First-principles data

formula	space group	system	theory	remark	result
SrNiGe₃	I4mm	dilute Ag solute	DFT-r2SCAN	it replaces Ni	heat of solution at saturation 0.48 eV; change of volume 14.2 Å³ per solute atom
orthorhombic W₂C	-	dilute substitutional Ta impurity at the W site (TaW)	DFT-r2SCAN	-	heat of solution at saturation -0.15 eV; change of volume 1.7 Å³ per solute atom
Co₃Ru	P-6m2	dilute Nb solute	DFT-r2SCAN	it replaces Co	heat of solution at saturation 0.50 eV; change of volume 7.1 Å³ per solute atom; solute moment 0.3 μB
beta1-Cu3Al	Fm-3m	dilute Ti solute	DFT-r2SCAN	it replaces Cu	heat of solution at saturation 0.60 eV; change of volume 6.5 Å³ per solute atom
Mo3Pd2N	P4132	dilute Ca solute	DFT-r2SCAN	it replaces Mo	heat of solution at saturation 2.66 eV; change of volume 7.4 Å³ per solute atom
WCo₇	P-6m2	dilute Si solute	DFT-r2SCAN	it replaces W	heat of solution at saturation -0.55 eV; change of volume -2.7 Å³ per solute atom
tetragonal perovskite SrRuO₃	I4/mcm	dilute Rh solute	DFT-r2SCAN	it replaces Ru	heat of solution at saturation 0.08 eV; change of volume 0.4 Å³ per solute atom; solute moment 0.2 μB
BaAg₂Sn₂	I4/mmm	dilute Ca solute	DFT-r2SCAN	it replaces Ba	heat of solution at saturation 0.39 eV; change of volume -11.4 Å³ per solute atom